{"compound": "diamond (C)", "system": "gold at a substitutional site, charge -2, spin 1/2, about Cs symmetry, nucleus: C with 4 C at 1.49 to 1.57 Å, 1.49 Å from the atom with the most spin, mean of 2 alike", "method": "HSE06", "A_iso(¹³C) [MHz]": -18.2, "¹³C anisotropic hyperfine parameter b (A∥ = a + 2b) [MHz]": -0.44, "Voronoi spin population of the atom [electrons]": -0.003, "PAW-sphere s spin population of the atom [electrons]": -0.003, "net p-electron spin within the atom's projector augmented-wave sphere [electrons]": -0.012}
{"compound": "4H-SiC", "space_group": "P63mc, no. 186", "system": "substitutional scandium impurity at the silicon site paired with a vacancy on the carbon sublattice, 4H polytype, charge -2, spin 1/2, on the hexagonal site of C and the quasi-cubic site of Si, about Cs symmetry, nucleus: C with 4 Si at 1.88 to 1.95 Å, 3.4 Å from the atom with the most spin, mean of 2 alike", "method": "HSE06", "A_iso(¹³C) [MHz]": 58.1, "¹³C anisotropic hyperfine parameter b (A∥ = a + 2b) [MHz]": 5.91, "Voronoi spin population of the atom [electrons]": 0.071, "PAW-sphere s spin population of the atom [electrons]": 0.009, "net p-electron spin within the atom's projector augmented-wave sphere [electrons]": 0.032}
{"compound": "α-Al2O3", "space_group": "R-3c, no. 167", "system": "substitutional carbon impurity at the oxygen site paired with a substitutional yttrium impurity at the aluminum site, charge +3, spin 1/2, about C1 symmetry, nucleus: C with 2 O at 1.40 to 1.41 Å, 2 Al at 2.19 to 2.27 Å and 1 Y at 2.31 Å, part of the defect and with the most spin", "method": "DD-PBE0 on HSE06 geometries", "A_iso(¹³C) [MHz]": 125, "¹³C anisotropic hyperfine parameter b (A∥ = a + 2b) [MHz]": 72.4, "Voronoi spin population of the atom [electrons]": 0.628}
{"compound": "ferroelectric orthorhombic HfO2", "system": "substitutional carbon impurity at the oxygen site paired with a substitutional zirconium impurity at the hafnium site, charge -1, spin 1/2, on the O site with 4 Hf at a mean 2.18 Å, about C1 symmetry, nucleus: C with 3 Hf at 2.13 to 2.22 Å and 1 Zr at 2.19 Å, part of the defect and with the most spin", "method": "PBEsol on HSE06 geometries", "remark": "this charge is never the stable one; the electron may be partly the host's own", "A_iso(¹³C) [MHz]": 31.8, "¹³C anisotropic hyperfine parameter b (A∥ = a + 2b) [MHz]": 52.7, "Voronoi spin population of the atom [electrons]": 0.608}
{"compound": "diamond-cubic Ge", "space_group": "Fd-3m", "system": "C on Ge's site next to a vacancy of Ge, at the measured lattice, charge -3, spin 1/2, about Cs symmetry, nucleus: C with 3 Ge at 1.99 to 2.00 Å, part of the defect and with the most spin", "method": "HSE06", "A_iso(¹³C) [MHz]": 97.6, "¹³C anisotropic hyperfine parameter b (A∥ = a + 2b) [MHz]": 52.8, "Voronoi spin population of the atom [electrons]": 0.614, "PAW-sphere s spin population of the atom [electrons]": 0.024, "net p-electron spin within the atom's projector augmented-wave sphere [electrons]": 0.305}
{"compound": "wurtzite AlN", "system": "substitutional carbon impurity at the nitrogen site paired with a substitutional hafnium impurity at the aluminum site, charge -1, spin 1/2, about Cs symmetry, nucleus: C with 3 Al at 1.90 to 1.91 Å and 1 Hf at 2.05 Å, part of the defect, 2.05 Å from the atom with the most spin", "method": "r²SCAN on HSE06 geometries", "remark": "rough, as it's sensitive to the k-mesh; in a test radical the isotropic part was over 25% off the all-electron value", "A_iso(¹³C) [MHz]": 9.20, "¹³C anisotropic hyperfine parameter b (A∥ = a + 2b) [MHz]": 1.19}